Simulation summary

1. trigonal RhZn3CuO5 (space group P3m1), temperature: 300: Boltzmann equation in PET-MAD, on a structure that the potential relaxed and DFT didn't average κL at 300 K (MLIP, BTE) 21.92 W m-1 K-1, lattice thermal conductivity (LTC) along the highest-LTC direction, MLFF-based BTE, 300 K 27.82 W m-1 K-1, smallest principal value of the MLIP-based BTE lattice thermal conductivity tensor at 300 K 10.14 W m-1 K-1, lattice thermal conductivity anisotropy ratio κ_max/κ_min at 300 K (BTE, machine-learned potential) 2.74, Tr(κL)/3 of the isotope-pure crystal at 300 K from the phonon Boltzmann equation with an ML interatomic potential 23.23 W m-1 K-1, mode-averaged relative phonon linewidth ⟨Γ/ω⟩ (MLFF + BTE, 300 K) 0.7 %
2. monoclinic ScZnBO4 (space group P21/m), temperature: 300: Boltzmann equation in PET-MAD, on a structure that the potential relaxed and DFT didn't average κL at 300 K (MLIP, BTE) 4.12 W m-1 K-1, lattice thermal conductivity (LTC) along the highest-LTC direction, MLFF-based BTE, 300 K 5.13 W m-1 K-1, smallest principal value of the MLIP-based BTE lattice thermal conductivity tensor at 300 K 2.25 W m-1 K-1, lattice thermal conductivity anisotropy ratio κ_max/κ_min at 300 K (BTE, machine-learned potential) 2.28, Tr(κL)/3 of the isotope-pure crystal at 300 K from the phonon Boltzmann equation with an ML interatomic potential 4.18 W m-1 K-1, mode-averaged relative phonon linewidth ⟨Γ/ω⟩ (MLFF + BTE, 300 K) 3.1 %
3. hexagonal ZrBrCl (space group P-6m2), temperature: 300: Boltzmann equation in PET-MAD (on a structure that the potential relaxed and DFT didn't) average κL at 300 K (MLIP, BTE) 16.30 W m-1 K-1, lattice thermal conductivity (LTC) along the highest-LTC direction, MLFF-based BTE, 300 K 24.20 W m-1 K-1, smallest principal value of the MLIP-based BTE lattice thermal conductivity tensor at 300 K 0.30 W m-1 K-1, lattice thermal conductivity anisotropy ratio κ_max/κ_min at 300 K (BTE, machine-learned potential) 70.26, Tr(κL)/3 of the isotope-pure crystal at 300 K from the phonon Boltzmann equation with an ML interatomic potential 17.20 W m-1 K-1, mode-averaged relative phonon linewidth ⟨Γ/ω⟩ (MLFF + BTE, 300 K) 0.7 %
4. monoclinic CaBr2 (space group P21/c), temperature: 300: Boltzmann equation in PET-MAD, on a structure that the potential relaxed and DFT didn't average κL at 300 K (MLIP, BTE) 0.98 W m-1 K-1, lattice thermal conductivity (LTC) along the highest-LTC direction, MLFF-based BTE, 300 K 1.10 W m-1 K-1, smallest principal value of the MLIP-based BTE lattice thermal conductivity tensor at 300 K 0.86 W m-1 K-1, lattice thermal conductivity anisotropy ratio κ_max/κ_min at 300 K (BTE, machine-learned potential) 1.27, Tr(κL)/3 of the isotope-pure crystal at 300 K from the phonon Boltzmann equation with an ML interatomic potential 0.99 W m-1 K-1, mode-averaged relative phonon linewidth ⟨Γ/ω⟩ (MLFF + BTE, 300 K) 5.0 %
5. orthorhombic BiCaNa (space group Pnma), temperature: 300: Boltzmann equation in PET-MAD (on a structure that the potential relaxed and DFT didn't) average κL at 300 K (MLIP, BTE) 0.60 W m-1 K-1, lattice thermal conductivity (LTC) along the highest-LTC direction, MLFF-based BTE, 300 K 0.70 W m-1 K-1, smallest principal value of the MLIP-based BTE lattice thermal conductivity tensor at 300 K 0.50 W m-1 K-1, lattice thermal conductivity anisotropy ratio κ_max/κ_min at 300 K (BTE, machine-learned potential) 1.47, Tr(κL)/3 of the isotope-pure crystal at 300 K from the phonon Boltzmann equation with an ML interatomic potential 0.60 W m-1 K-1, mode-averaged relative phonon linewidth ⟨Γ/ω⟩ (MLFF + BTE, 300 K) 5.7 %
6. monoclinic TiBa2O4 (space group C2/m), temperature: 300: Boltzmann equation in PET-MAD, on a structure that the potential relaxed and DFT didn't average κL at 300 K (MLIP, BTE) 1.45 W m-1 K-1, lattice thermal conductivity (LTC) along the highest-LTC direction, MLFF-based BTE, 300 K 1.73 W m-1 K-1, smallest principal value of the MLIP-based BTE lattice thermal conductivity tensor at 300 K 1.25 W m-1 K-1, lattice thermal conductivity anisotropy ratio κ_max/κ_min at 300 K (BTE, machine-learned potential) 1.39, Tr(κL)/3 of the isotope-pure crystal at 300 K from the phonon Boltzmann equation with an ML interatomic potential 1.45 W m-1 K-1, mode-averaged relative phonon linewidth ⟨Γ/ω⟩ (MLFF + BTE, 300 K) 6.1 %
7. orthorhombic LuNdO3 (space group Pnma), temperature: 300: Boltzmann equation in PET-OMat, on a structure that the potential relaxed and DFT didn't average κL at 300 K (MLIP, BTE) 2.43 W m-1 K-1, lattice thermal conductivity (LTC) along the highest-LTC direction, MLFF-based BTE, 300 K 2.80 W m-1 K-1, smallest principal value of the MLIP-based BTE lattice thermal conductivity tensor at 300 K 2.16 W m-1 K-1, lattice thermal conductivity anisotropy ratio κ_max/κ_min at 300 K (BTE, machine-learned potential) 1.29, Tr(κL)/3 of the isotope-pure crystal at 300 K from the phonon Boltzmann equation with an ML interatomic potential 2.44 W m-1 K-1, mode-averaged relative phonon linewidth ⟨Γ/ω⟩ (MLFF + BTE, 300 K) 5.4 %
8. trigonal ordered Ga0.5Al0.5N (space group P3m1), temperature: 300: Boltzmann equation in PET-MAD (on a structure that the potential relaxed and DFT didn't) average κL at 300 K (MLIP, BTE) 123.6 W m-1 K-1, lattice thermal conductivity (LTC) along the highest-LTC direction, MLFF-based BTE, 300 K 147.5 W m-1 K-1, smallest principal value of the MLIP-based BTE lattice thermal conductivity tensor at 300 K 75.8 W m-1 K-1, lattice thermal conductivity anisotropy ratio κ_max/κ_min at 300 K (BTE, machine-learned potential) 1.95, Tr(κL)/3 of the isotope-pure crystal at 300 K from the phonon Boltzmann equation with an ML interatomic potential 134.6 W m-1 K-1, mode-averaged relative phonon linewidth ⟨Γ/ω⟩ (MLFF + BTE, 300 K) 0.2 %
9. tetragonal URb4O5 (space group I4), temperature: 300: Boltzmann equation in PET-OMat, on a structure that the potential relaxed and DFT didn't average κL at 300 K (MLIP, BTE) 1.59 W m-1 K-1, lattice thermal conductivity (LTC) along the highest-LTC direction, MLFF-based BTE, 300 K 1.75 W m-1 K-1, smallest principal value of the MLIP-based BTE lattice thermal conductivity tensor at 300 K 1.26 W m-1 K-1, lattice thermal conductivity anisotropy ratio κ_max/κ_min at 300 K (BTE, machine-learned potential) 1.40, Tr(κL)/3 of the isotope-pure crystal at 300 K from the phonon Boltzmann equation with an ML interatomic potential 1.59 W m-1 K-1, mode-averaged relative phonon linewidth ⟨Γ/ω⟩ (MLFF + BTE, 300 K) 5.4 %
10. trigonal AlNaSiP2 (space group P3m1), temperature: 300: Boltzmann equation in PET-MAD, on a structure that the potential relaxed and DFT didn't average κL at 300 K (MLIP, BTE) 7.39 W m-1 K-1, lattice thermal conductivity (LTC) along the highest-LTC direction, MLFF-based BTE, 300 K 10.09 W m-1 K-1, smallest principal value of the MLIP-based BTE lattice thermal conductivity tensor at 300 K 1.97 W m-1 K-1, lattice thermal conductivity anisotropy ratio κ_max/κ_min at 300 K (BTE, machine-learned potential) 5.12, Tr(κL)/3 of the isotope-pure crystal at 300 K from the phonon Boltzmann equation with an ML interatomic potential 7.41 W m-1 K-1, mode-averaged relative phonon linewidth ⟨Γ/ω⟩ (MLFF + BTE, 300 K) 1.2 %
11. orthorhombic GaScS3 (space group Pmn21), temperature: 300: Boltzmann equation in PET-OMAD (on a structure that the potential relaxed and DFT didn't) average κL at 300 K (MLIP, BTE) 6.40 W m-1 K-1, lattice thermal conductivity (LTC) along the highest-LTC direction, MLFF-based BTE, 300 K 10.40 W m-1 K-1, smallest principal value of the MLIP-based BTE lattice thermal conductivity tensor at 300 K 2.90 W m-1 K-1, lattice thermal conductivity anisotropy ratio κ_max/κ_min at 300 K (BTE, machine-learned potential) 3.52, Tr(κL)/3 of the isotope-pure crystal at 300 K from the phonon Boltzmann equation with an ML interatomic potential 6.50 W m-1 K-1, mode-averaged relative phonon linewidth ⟨Γ/ω⟩ (MLFF + BTE, 300 K) 1.3 %
12. tetragonal LaSr2RbF8 (space group I4/mmm), temperature: 300: Boltzmann equation in PET-MAD, on a structure that the potential relaxed and DFT didn't average κL at 300 K (MLIP, BTE) 3.91 W m-1 K-1, lattice thermal conductivity (LTC) along the highest-LTC direction, MLFF-based BTE, 300 K 4.02 W m-1 K-1, smallest principal value of the MLIP-based BTE lattice thermal conductivity tensor at 300 K 3.85 W m-1 K-1, lattice thermal conductivity anisotropy ratio κ_max/κ_min at 300 K (BTE, machine-learned potential) 1.04, Tr(κL)/3 of the isotope-pure crystal at 300 K from the phonon Boltzmann equation with an ML interatomic potential 3.91 W m-1 K-1, mode-averaged relative phonon linewidth ⟨Γ/ω⟩ (MLFF + BTE, 300 K) 3.5 %
13. cubic WZnBa2O6 (space group Fm-3m), temperature: 300: Boltzmann equation in PET-MAD, on a structure that the potential relaxed and DFT didn't average κL at 300 K (MLIP, BTE) 4.48 W m-1 K-1, lattice thermal conductivity (LTC) along the highest-LTC direction, MLFF-based BTE, 300 K 4.48 W m-1 K-1, smallest principal value of the MLIP-based BTE lattice thermal conductivity tensor at 300 K 4.48 W m-1 K-1, lattice thermal conductivity anisotropy ratio κ_max/κ_min at 300 K (BTE, machine-learned potential) 1.00, Tr(κL)/3 of the isotope-pure crystal at 300 K from the phonon Boltzmann equation with an ML interatomic potential 4.51 W m-1 K-1, mode-averaged relative phonon linewidth ⟨Γ/ω⟩ (MLFF + BTE, 300 K) 2.2 %
14. trigonal WMg2Ba2Sb2O12 (space group P312), temperature: 300: Boltzmann equation in PET-MAD, on a structure that the potential relaxed and DFT didn't average κL at 300 K (MLIP, BTE) 3.41 W m-1 K-1, lattice thermal conductivity (LTC) along the highest-LTC direction, MLFF-based BTE, 300 K 4.35 W m-1 K-1, smallest principal value of the MLIP-based BTE lattice thermal conductivity tensor at 300 K 1.52 W m-1 K-1, lattice thermal conductivity anisotropy ratio κ_max/κ_min at 300 K (BTE, machine-learned potential) 2.87, Tr(κL)/3 of the isotope-pure crystal at 300 K from the phonon Boltzmann equation with an ML interatomic potential 3.43 W m-1 K-1, mode-averaged relative phonon linewidth ⟨Γ/ω⟩ (MLFF + BTE, 300 K) 1.9 %
15. orthorhombic Pt2BaO4 (space group Pnma), temperature: 300: Boltzmann equation in PET-MAD, on a structure that the potential relaxed and DFT didn't average κL at 300 K (MLIP, BTE) 10.23 W m-1 K-1, lattice thermal conductivity (LTC) along the highest-LTC direction, MLFF-based BTE, 300 K 19.70 W m-1 K-1, smallest principal value of the MLIP-based BTE lattice thermal conductivity tensor at 300 K 3.34 W m-1 K-1, lattice thermal conductivity anisotropy ratio κ_max/κ_min at 300 K (BTE, machine-learned potential) 5.89, Tr(κL)/3 of the isotope-pure crystal at 300 K from the phonon Boltzmann equation with an ML interatomic potential 10.35 W m-1 K-1, mode-averaged relative phonon linewidth ⟨Γ/ω⟩ (MLFF + BTE, 300 K) 0.7 %
16. trigonal Na2SiTeO6 (space group P-31c), temperature: 300: Boltzmann equation in PET-MAD, on a structure that the potential relaxed and DFT didn't average κL at 300 K (MLIP, BTE) 8.07 W m-1 K-1, lattice thermal conductivity (LTC) along the highest-LTC direction, MLFF-based BTE, 300 K 10.35 W m-1 K-1, smallest principal value of the MLIP-based BTE lattice thermal conductivity tensor at 300 K 3.52 W m-1 K-1, lattice thermal conductivity anisotropy ratio κ_max/κ_min at 300 K (BTE, machine-learned potential) 2.94, Tr(κL)/3 of the isotope-pure crystal at 300 K from the phonon Boltzmann equation with an ML interatomic potential 8.16 W m-1 K-1, mode-averaged relative phonon linewidth ⟨Γ/ω⟩ (MLFF + BTE, 300 K) 1.3 %
17. tetragonal Ga2SiAs2 (space group I-4), temperature: 300, grain: 50: Boltzmann equation in PET-MAD, on a structure that the potential relaxed and DFT didn't average κL at 300 K (MLIP, BTE) 25.88 W m-1 K-1, lattice thermal conductivity (LTC) along the highest-LTC direction, MLFF-based BTE, 300 K 26.06 W m-1 K-1, smallest principal value of the MLIP-based BTE lattice thermal conductivity tensor at 300 K 25.78 W m-1 K-1, lattice thermal conductivity anisotropy ratio κ_max/κ_min at 300 K (BTE, machine-learned potential) 1.01, Tr(κL)/3 of the isotope-pure crystal at 300 K from the phonon Boltzmann equation with an ML interatomic potential 26.44 W m-1 K-1, mode-averaged relative phonon linewidth ⟨Γ/ω⟩ (MLFF + BTE, 300 K) 0.4 %
18. rutile-type ZnF2, temperature: 300: Boltzmann equation in PET-MAD (on a structure that the potential relaxed and DFT didn't) average κL at 300 K (MLIP, BTE) 7.17 W m-1 K-1
19. rhombohedral TaLuN2 (space group R3m), temperature: 300: Boltzmann equation in PET-MAD (on a structure that the potential relaxed and DFT didn't) average κL at 300 K (MLIP, BTE) 73.60 W m-1 K-1, lattice thermal conductivity (LTC) along the highest-LTC direction, MLFF-based BTE, 300 K 88.00 W m-1 K-1, smallest principal value of the MLIP-based BTE lattice thermal conductivity tensor at 300 K 44.6 W m-1 K-1, lattice thermal conductivity anisotropy ratio κ_max/κ_min at 300 K (BTE, machine-learned potential) 1.98, Tr(κL)/3 of the isotope-pure crystal at 300 K from the phonon Boltzmann equation with an ML interatomic potential 73.60 W m-1 K-1, mode-averaged relative phonon linewidth ⟨Γ/ω⟩ (MLFF + BTE, 300 K) 0.3 %
20. BaAu2P4 (space group Fddd), temperature: 300: Boltzmann equation in PET-MAD, on a structure that the potential relaxed and DFT didn't average κL at 300 K (MLIP, BTE) 1.64 W m-1 K-1, lattice thermal conductivity (LTC) along the highest-LTC direction, MLFF-based BTE, 300 K 2.43 W m-1 K-1, smallest principal value of the MLIP-based BTE lattice thermal conductivity tensor at 300 K 0.41 W m-1 K-1, lattice thermal conductivity anisotropy ratio κ_max/κ_min at 300 K (BTE, machine-learned potential) 5.98, Tr(κL)/3 of the isotope-pure crystal at 300 K from the phonon Boltzmann equation with an ML interatomic potential 1.64 W m-1 K-1, mode-averaged relative phonon linewidth ⟨Γ/ω⟩ (MLFF + BTE, 300 K) 2.3 %
21. orthorhombic K2SiP2 (space group Ibam), temperature: 300: Boltzmann equation in PET-MAD, on a structure that the potential relaxed and DFT didn't average κL at 300 K (MLIP, BTE) 2.40 W m-1 K-1, lattice thermal conductivity (LTC) along the highest-LTC direction, MLFF-based BTE, 300 K 4.48 W m-1 K-1, smallest principal value of the MLIP-based BTE lattice thermal conductivity tensor at 300 K 1.16 W m-1 K-1, lattice thermal conductivity anisotropy ratio κ_max/κ_min at 300 K (BTE, machine-learned potential) 3.86, Tr(κL)/3 of the isotope-pure crystal at 300 K from the phonon Boltzmann equation with an ML interatomic potential 2.42 W m-1 K-1, mode-averaged relative phonon linewidth ⟨Γ/ω⟩ (MLFF + BTE, 300 K) 2.3 %
22. trigonal Cd2BaP2 (space group P-3m1), temperature: 300: Boltzmann equation in PET-MAD, on a structure that the potential relaxed and DFT didn't average κL at 300 K (MLIP, BTE) 5.62 W m-1 K-1, lattice thermal conductivity (LTC) along the highest-LTC direction, MLFF-based BTE, 300 K 6.00 W m-1 K-1, smallest principal value of the MLIP-based BTE lattice thermal conductivity tensor at 300 K 4.86 W m-1 K-1, lattice thermal conductivity anisotropy ratio κ_max/κ_min at 300 K (BTE, machine-learned potential) 1.23, Tr(κL)/3 of the isotope-pure crystal at 300 K from the phonon Boltzmann equation with an ML interatomic potential 5.88 W m-1 K-1, mode-averaged relative phonon linewidth ⟨Γ/ω⟩ (MLFF + BTE, 300 K) 1.1 %
23. cubic RbSbO3 (space group Fd-3m), temperature: 300: Boltzmann equation in PET-MAD, on a structure that the potential relaxed and DFT didn't average κL at 300 K (MLIP, BTE) 2.37 W m-1 K-1, lattice thermal conductivity (LTC) along the highest-LTC direction, MLFF-based BTE, 300 K 2.37 W m-1 K-1, smallest principal value of the MLIP-based BTE lattice thermal conductivity tensor at 300 K 2.37 W m-1 K-1, lattice thermal conductivity anisotropy ratio κ_max/κ_min at 300 K (BTE, machine-learned potential) 1.00, Tr(κL)/3 of the isotope-pure crystal at 300 K from the phonon Boltzmann equation with an ML interatomic potential 2.38 W m-1 K-1, mode-averaged relative phonon linewidth ⟨Γ/ω⟩ (MLFF + BTE, 300 K) 5.8 %
24. hexagonal Zn2YKSb2 (space group P63/mmc), temperature: 300: Boltzmann equation in PET-MAD, on a structure that the potential relaxed and DFT didn't average κL at 300 K (MLIP, BTE) 2.68 W m-1 K-1, lattice thermal conductivity (LTC) along the highest-LTC direction, MLFF-based BTE, 300 K 3.48 W m-1 K-1, smallest principal value of the MLIP-based BTE lattice thermal conductivity tensor at 300 K 1.09 W m-1 K-1, lattice thermal conductivity anisotropy ratio κ_max/κ_min at 300 K (BTE, machine-learned potential) 3.19, Tr(κL)/3 of the isotope-pure crystal at 300 K from the phonon Boltzmann equation with an ML interatomic potential 2.72 W m-1 K-1, mode-averaged relative phonon linewidth ⟨Γ/ω⟩ (MLFF + BTE, 300 K) 1.4 %
25. LiTaS2 (space group P63/mmc), temperature: 300: Boltzmann equation in PET-MAD, on a structure that the potential relaxed and DFT didn't average κL at 300 K (MLIP, BTE) 7.05 W m-1 K-1, lattice thermal conductivity (LTC) along the highest-LTC direction, MLFF-based BTE, 300 K 9.32 W m-1 K-1, smallest principal value of the MLIP-based BTE lattice thermal conductivity tensor at 300 K 2.50 W m-1 K-1, lattice thermal conductivity anisotropy ratio κ_max/κ_min at 300 K (BTE, machine-learned potential) 3.73, Tr(κL)/3 of the isotope-pure crystal at 300 K from the phonon Boltzmann equation with an ML interatomic potential 7.12 W m-1 K-1, mode-averaged relative phonon linewidth ⟨Γ/ω⟩ (MLFF + BTE, 300 K) 1.8 %
26. orthorhombic Cs2GeO2Te (space group Cmc21), temperature: 300: Boltzmann equation in PET-MAD, on a structure that the potential relaxed and DFT didn't average κL at 300 K (MLIP, BTE) 0.52 W m-1 K-1, lattice thermal conductivity (LTC) along the highest-LTC direction, MLFF-based BTE, 300 K 0.65 W m-1 K-1, smallest principal value of the MLIP-based BTE lattice thermal conductivity tensor at 300 K 0.44 W m-1 K-1, lattice thermal conductivity anisotropy ratio κ_max/κ_min at 300 K (BTE, machine-learned potential) 1.49, Tr(κL)/3 of the isotope-pure crystal at 300 K from the phonon Boltzmann equation with an ML interatomic potential 0.53 W m-1 K-1, mode-averaged relative phonon linewidth ⟨Γ/ω⟩ (MLFF + BTE, 300 K) 5.6 %
27. chalcopyrite GaAgSe2 (space group I-42d), temperature: 300: Boltzmann equation in PET-MAD, on a structure that the potential relaxed and DFT didn't average κL at 300 K (MLIP, BTE) 0.94 W m-1 K-1, lattice thermal conductivity (LTC) along the highest-LTC direction, MLFF-based BTE, 300 K 1.00 W m-1 K-1, smallest principal value of the MLIP-based BTE lattice thermal conductivity tensor at 300 K 0.82 W m-1 K-1, lattice thermal conductivity anisotropy ratio κ_max/κ_min at 300 K (BTE, machine-learned potential) 1.22, Tr(κL)/3 of the isotope-pure crystal at 300 K from the phonon Boltzmann equation with an ML interatomic potential 0.95 W m-1 K-1, mode-averaged relative phonon linewidth ⟨Γ/ω⟩ (MLFF + BTE, 300 K) 4.4 % [expt.: thermal conductivity 0.011 W/(cm K), or 1.1 W/(m K) (chalcopyrite, single crystal)]
28. tetragonal Zn2BaP2 (space group I4/mmm), temperature: 300: Boltzmann equation in PET-MAD, on a structure that the potential relaxed and DFT didn't average κL at 300 K (MLIP, BTE) 4.34 W m-1 K-1, lattice thermal conductivity (LTC) along the highest-LTC direction, MLFF-based BTE, 300 K 4.77 W m-1 K-1, smallest principal value of the MLIP-based BTE lattice thermal conductivity tensor at 300 K 3.46 W m-1 K-1, lattice thermal conductivity anisotropy ratio κ_max/κ_min at 300 K (BTE, machine-learned potential) 1.38, Tr(κL)/3 of the isotope-pure crystal at 300 K from the phonon Boltzmann equation with an ML interatomic potential 4.40 W m-1 K-1, mode-averaged relative phonon linewidth ⟨Γ/ω⟩ (MLFF + BTE, 300 K) 2.4 %
29. cubic HgLu2S4 (space group Fd-3m), temperature: 300: Boltzmann equation in PET-MAD, on a structure that the potential relaxed and DFT didn't average κL at 300 K (MLIP, BTE) 1.57 W m-1 K-1, lattice thermal conductivity (LTC) along the highest-LTC direction, MLFF-based BTE, 300 K 1.57 W m-1 K-1, smallest principal value of the MLIP-based BTE lattice thermal conductivity tensor at 300 K 1.57 W m-1 K-1, lattice thermal conductivity anisotropy ratio κ_max/κ_min at 300 K (BTE, machine-learned potential) 1.00, Tr(κL)/3 of the isotope-pure crystal at 300 K from the phonon Boltzmann equation with an ML interatomic potential 1.58 W m-1 K-1, mode-averaged relative phonon linewidth ⟨Γ/ω⟩ (MLFF + BTE, 300 K) 3.1 %
30. tetragonal ZnBaPF (space group P4/nmm), temperature: 300: Boltzmann equation in PET-MAD, on a structure that the potential relaxed and DFT didn't average κL at 300 K (MLIP, BTE) 4.91 W m-1 K-1, lattice thermal conductivity (LTC) along the highest-LTC direction, MLFF-based BTE, 300 K 5.63 W m-1 K-1, smallest principal value of the MLIP-based BTE lattice thermal conductivity tensor at 300 K 3.47 W m-1 K-1, lattice thermal conductivity anisotropy ratio κ_max/κ_min at 300 K (BTE, machine-learned potential) 1.62, Tr(κL)/3 of the isotope-pure crystal at 300 K from the phonon Boltzmann equation with an ML interatomic potential 4.97 W m-1 K-1, mode-averaged relative phonon linewidth ⟨Γ/ω⟩ (MLFF + BTE, 300 K) 2.3 %
31. Sc6MoO12 (space group R-3), temperature: 300: Boltzmann equation in PET-MAD, on a structure that the potential relaxed and DFT didn't average κL at 300 K (MLIP, BTE) 4.28 W m-1 K-1, lattice thermal conductivity (LTC) along the highest-LTC direction, MLFF-based BTE, 300 K 5.87 W m-1 K-1, smallest principal value of the MLIP-based BTE lattice thermal conductivity tensor at 300 K 3.48 W m-1 K-1, lattice thermal conductivity anisotropy ratio κ_max/κ_min at 300 K (BTE, machine-learned potential) 1.69, Tr(κL)/3 of the isotope-pure crystal at 300 K from the phonon Boltzmann equation with an ML interatomic potential 4.28 W m-1 K-1, mode-averaged relative phonon linewidth ⟨Γ/ω⟩ (MLFF + BTE, 300 K) 3.6 %
32. trigonal Cu2Mg2Ca3As4 (space group P-3m1), temperature: 300: Boltzmann equation in PET-MAD, on a structure that the potential relaxed and DFT didn't average κL at 300 K (MLIP, BTE) 3.76 W m-1 K-1, lattice thermal conductivity (LTC) along the highest-LTC direction, MLFF-based BTE, 300 K 4.53 W m-1 K-1, smallest principal value of the MLIP-based BTE lattice thermal conductivity tensor at 300 K 2.20 W m-1 K-1, lattice thermal conductivity anisotropy ratio κ_max/κ_min at 300 K (BTE, machine-learned potential) 2.06, Tr(κL)/3 of the isotope-pure crystal at 300 K from the phonon Boltzmann equation with an ML interatomic potential 3.81 W m-1 K-1, mode-averaged relative phonon linewidth ⟨Γ/ω⟩ (MLFF + BTE, 300 K) 1.3 %